Computed values

crystal  symmetry  case  method  result
NaAlSe2  C2/c  +0.8% biaxial strain in the (001) plane  HSE06 hybrid DFT  frequency of the lowest Γ-point optical mode (negative values denote imaginary frequencies) 56.75 cm-1
Pt2GeSi  Pmn21  -  r2SCAN meta-GGA  electron-phonon resistivity at 300 K 27.7 micro-ohm cm